Computed values

With r2SCAN, we obtain for an O vacancy near the interface of SiO2 on the polar faces of 4H-SiC (5.0 Å into the amorphous SiO2 from interface 1, the Si face, (0001), of 4H-SiC against SiO2, at a site bonded to 2 Si) (remark: one site in one model; a metastable level in HSE06; the same calculation in HSE06 missed its lab check) a transition level above valence band of 4H-SiC (+2/+1) of 0.03 eV.